Simulation summary

Crystal; Symmetry; Method; E_form [eV per atom]
W₃MoSe₁₂; R-3; PET-OMAD-S (machine-learned potential); -0.2